Computed values

1. wurtsalt ZnZrN2: r2SCAN V/N 12.3 Å³ per atom
2. Ca3C (space group Cmme): HSE06 V/N 29.4 Å³ per atom